First-principles data

Task: estimate the optB88-vdW//rev-vdW-DF2 result for the reaction cyclo[CCHCHCHCHCH]* + O* → cyclo[CCHCHCCHCH]* + OH* on W(110) (remark: not checked against measurements).
Answer: Δ_rE for separately adsorbed species 1.30 eV